| compound | symmetry | lab value | method | formation energy [eV per atom] |
|---|---|---|---|---|
| CuAu-ordered silver indium selenide | #115 | AgInSe2 (I-42d): formation enthalpy -241.8 kJ/mol | r2SCAN+rVV10 | -0.49 |
| Th₃NbIn₂Sn₃ | #193 | - | r²SCAN | -0.46 |
| K₂CaMgP₂ | #72 | - | HSEsol | -0.79 |
| Ge2Sb2TeI5 | P3m1 | - | r2SCAN+rVV10 | -0.26 |